- hexagonal Re (rhenium) (space group P63/mmc), Bi diffusing by the vacancy mechanism, on Re's site, paired with a vacancy of Re: optB86b-vdW on r2SCAN geometries (remark: not checked against measurements) migration barrier in all three dimensions 2.06 eV, highest saddle-point energy for solute jumps, relative to the most stable solute–vacancy pair 0.71 eV, Eb(solute–vacancy), with Eb > 0 for attraction 0.86 eV